Computed values

* Au5Pd6Nd [#71]: DFT (r2SCAN) (remark: 4f moments left out) magnetic moment per atom 0.00 μB per atom
* Cu2ZrSc3 [#227]: r2SCAN+rVV10 magnetic moment per atom 0.00 μB per atom
* InCdSr [#12]: DFT (r2SCAN) magnetic moment per atom 0.00 μB per atom
* anti-PbCl2-type Cs2S: r2SCAN+U+rVV10 magnetic moment per atom 0.00 μB per atom
* La3P2Te [#164]: DFT (r2SCAN) magnetic moment per atom 0.00 μB per atom
* ZnMgTe2 [#115]: DFT (r2SCAN) magnetic moment per atom 0.00 μB per atom
* AgSbCl4 [#15]: r2SCAN+rVV10 magnetic moment per atom 0.00 μB per atom
* Ga2SbP [#122]: r2SCAN+rVV10 magnetic moment per atom 0.00 μB per atom
* Fe2CaCl8 [#15]: r2SCAN+U+rVV10 magnetic moment per atom 0.00 μB per atom
* RbBS2 [#167]: r2SCAN+rVV10 magnetic moment per atom 0.00 μB per atom
* WTbC2 [#62]: DFT (r2SCAN) (remark: 4f moments left out) magnetic moment per atom 0.00 μB per atom
* Sc2YS4 [#63]: DFT (r2SCAN) magnetic moment per atom 0.00 μB per atom
* RaSrTi2O6 [I4mm]: DFT (r2SCAN) magnetic moment per atom 0.00 μB per atom
* Bi2FeO6 [P-1]: DFT (r2SCAN) magnetic moment per atom 0.00 μB per atom
* Ti8ON7 [Fm-3m]: DFT (r2SCAN) magnetic moment per atom 0.00 μB per atom
* Sc2NiSi [P21/m]: DFT (r2SCAN) magnetic moment per atom 0.00 μB per atom
* ZnScGaO4 [P4122]: r2SCAN+rVV10 magnetic moment per atom 0.00 μB per atom
* AlGa3Pu2 [#194]: DFT (r2SCAN) magnetic moment per atom 0.00 μB per atom
* Sn11Pd4Li3 [#38]: DFT (r2SCAN) magnetic moment per atom 0.00 μB per atom
* C15b Ni4MgCa: DFT (r2SCAN) magnetic moment per atom 0.23 μB per atom
* Zn2Ge2As3P [#5]: DFT (r2SCAN) magnetic moment per atom 0.00 μB per atom
* BaTi(PO4)2 [C2/m]: DFT (r2SCAN) magnetic moment per atom 0.00 μB per atom
* MgOHCl [#186]: HSE06+D3 magnetic moment per atom 0.00 μB per atom
* W3Ti [#225]: DFT (r2SCAN) magnetic moment per atom 0.00 μB per atom
* NbSc3O [#221]: DFT (r2SCAN) magnetic moment per atom 0.21 μB per atom
* half-Heusler ScAuSn [F-43m]: rev-vdW-DF2 magnetic moment per atom 0.00 μB per atom
* In4NiPr [#63]: DFT (r2SCAN) (remark: 4f moments left out) magnetic moment per atom 0.00 μB per atom
* Mn4BiCa3O12 [#6]: DFT (r2SCAN) magnetic moment per atom 0.65 μB per atom
* A15 PtV3 [#223]: OFR2 magnetic moment per atom 0.00 μB per atom
* AuRb3Ge4 [#59]: DFT (r2SCAN) magnetic moment per atom 0.00 μB per atom
* Zn2Ge2AsP3 [#5]: DFT (r2SCAN) magnetic moment per atom 0.00 μB per atom
* Mn2Ag3Sr4O4S4 [#72]: DFT (r2SCAN) magnetic moment per atom 0.00 μB per atom